DFT-PBEsol run on AlBa2CaGaP4 (Cm, monoclinic) finished: energy of mixing ΔE_mix (reference states: Ba2CaAl2P4 and Ba2CaGa2P4, both in space group C2/m) = 0.899 meV atom⁻¹